{"formula": "indium aluminum nitride InAlN₂", "sg": "Pmc2₁, no. 26", "case": "(010)-oriented surface, 11.5 Å thick film", "xc": "DFT (PBEsol)", "average nearest-neighbour interatomic distance [Å]": 1.942, "slab thickness d between the centres of the outermost atoms [Å]": 9.361, "shortest interatomic distance d_min [Å]": 1.884}
{"formula": "MnCoPtNi intermetallic", "case": "slab cut parallel to the (110) plane, thickness ≈ 8 Å, indices referred to the ordered cell", "xc": "DFT (PBE)", "density of states within about 0.2 eV of the Fermi energy [states/eV per atom]": 1.081, "spin polarisation near the Fermi level [%]": -38.96, "largest atomic spin magnetic moment [Bohr magnetons]": 3.707}
{"formula": "insizwaite (platinum dibismuthide)", "case": "silver substitutional on platinum, 25% Ag doping", "xc": "DFT (PBE)", "density of states within about 0.4 eV of the Fermi energy [states/eV per atom]": 0.471}
{"formula": "MgCdTe2", "sg": "P3m1", "xc": "HSE06@PBE", "computed energy gap [eV]": 2.11}
{"formula": "In₄Br₃Cl", "case": "2D sheet", "xc": "HSE06@PBE", "computed energy gap [eV]": 2.78}
{"formula": "aluminum tantalum niobium oxide Al₂TaNbO₈", "sg": "Pnc2, no. 30", "case": "neutral aluminum-on-niobium antisite, supercell of 48 atoms", "xc": "DFT (PBE)", "net spin magnetic moment per cell [Bohr magnetons]": 2, "largest atomic spin magnetic moment [Bohr magnetons]": 0.338}
{"formula": "aluminum indium phosphide AlIn₃P₄", "sg": "P4̄3m, no. 215", "case": "neutral indium-on-phosphorus antisite, supercell of 32 atoms", "xc": "r2SCAN meta-GGA", "net spin magnetic moment per cell [Bohr magnetons]": 2, "largest atomic spin magnetic moment [Bohr magnetons]": 0.137}
{"formula": "Mo₂S₃Te", "sg": "P2₁/m, no. 11", "case": "2D sheet, 1L", "xc": "vdW-DF-cx", "remark": "doubtful", "CBM depth below vacuum [eV]": 3.66}
{"formula": "CsCl-type cesium iodide", "sg": "Pm3̄m, no. 221", "case": "(110)-oriented surface, 9.6 Å thick film", "measured": "CsI (Pm-3m): electron affinity = 0.1 eV", "xc": "r2SCAN meta-GGA", "CBM depth below vacuum [eV]": 1.03}
{"formula": "yttrium orthoaluminate", "sg": "R3̄c, no. 167", "case": "(112̄0)-oriented surface, 5.3 Å thick film", "xc": "HSE06@PBE", "computed lowest direct band-gap energy E_dir [eV]": 5.668}
{"formula": "TiSnS4", "sg": "P2/m", "case": "sheet, 2 layers", "xc": "PBE+D3(BJ)", "average nearest-neighbour interatomic distance [Å]": 2.465, "thickness d from the bottommost to the topmost atom [Å]": 8.598, "average spacing between neighboring layers [Å]": 5.670}
{"formula": "zinc-blende mercury selenide", "case": "(110)-oriented surface, 10.9 Å thick film", "xc": "WC", "remark": "doubtful: it includes the strain energy of another functional's geometry", "specific surface energy [J/m2]": 0.19}